DFT results

* ordered Mg0.5Zn0.5O [Pmc21, No. 26], lead incorporated on the magnesium sublattice (Pb_Mg), alloy with an ordered atomic arrangement: r2SCAN Bader charge of the Pb atom (defect charge +2) 1.99 e, Bader charge of the Pb atom (defect charge +1) 1.57 e, Bader charge of the Pb atom (defect charge 0) 1.26 e
* Ta3N5 (tantalum(V) nitride) [Cmcm, No. 63], lead incorporated on the tantalum sublattice (Pb_Ta), 8f site, 6-fold N coordination, ⟨d⟩ = 2.09 Å: r2SCAN Bader charge of the Pb atom (defect charge +3) 1.15 e, Bader charge of the Pb atom (defect charge -1) 1.87 e, Bader charge of the Pb atom (defect charge -3) 1.31 e